Calculated properties

At the DFT (PBEsol) level, La2LuScO6 (lanthanum lutetium scandium oxide) (P-6m2) (cell parameters taken from Y2LuScO6) (remark: without LO-TO splitting) shows an ω_max(Γ) of 705 1/cm. At the r²SCAN+rVV10 level, Sc2Ge2Te5 (P-3m1) (-2% isotropic strain within the (0001) plane) shows an orientationally averaged effective hole mass (harmonic average) of 0.623 m₀, an E_strain of 6.833 meV/atom and a mean in-plane normal stress in the tension-positive convention of -1.976 GPa. At the r2SCAN meta-GGA level, AlBP2 (P3m1) shows a DOS within ~0.4 eV of EF of 0.281 states/eV per atom. According to DFT (PBEsol), Mg2ZnO3 (magnesium zinc oxide) (I4/mmm) (+0.8% [100] uniaxial strain) has an E_strain of 0.449 meV/atom and a tension-positive uniaxial stress of 2.117 GPa. At the DFT (PBEsol) level, Fe4RhCo3 (P4/mmm) (at 6 GPa) shows a mean atomic volume of 11.2 Å³ per atom. According to DFT (PBE), a sheet of PbO (-0.5% biaxial strain in its plane) has a lowest q = 0 optical phonon frequency ν_opt (minus sign if imaginary) of 76.38 1/cm. According to DFT (PBE), Ni2PI (P3m1) has a calculated VBM–CBM gap of 0.00 eV. According to rev-vdW-DF2, a nanosheet of WMoSeTe3 (remark: doubtful) has an IP of 4.75 eV. According to DFT (PBEsol), Al2NAs (Cm) has a DOS within ~0.4 eV of EF of 0.057 states/eV per atom. At the MS2 level, Cu2InGaO4 (P-3m1) shows a calculated smallest valence-to-conduction band gap at the same k-point of 1.193 eV. At the DFT-LDA level, HgMgSeTe (P4/mmm) shows a mean atomic volume of 23.8 Å³ per atom. At the DFT (PBE) level, NbNiP (niobium nickel phosphide) (Pnma) shows a calculated band gap on the k-point mesh, which may exceed the true gap (0 if below 0.1 eV) of 0.00 eV. According to DFT (PBEsol), Cs3Cl2Br (Immm) (-3.6% [100] uniaxial strain) has an effective mass of electrons of 0.39 m₀. At the vdW-DF-cx level, Pb2SbNbTe6 (P-3m1) (remark: doubtful: it includes the strain energy of another functional's geometry) shows a ΔEf of 0.04 eV atom⁻¹. At the DFT (PBEsol) level, Ga2AlSbAs2 (I-4m2) shows a calculated density of 4.917 g/cm3, a mean NN distance of 2.501 angstrom, a length of lattice vector a of 4.128 angstrom, a c of 17.36 angstrom and an average Sb-site bond length (4 nearest neighbors) of 2.602 angstrom. According to HSE06 hybrid DFT, PbSb2O6-type SrSb2O6 has a calculated smallest valence-to-conduction band gap at the same k-point of 4.905 eV.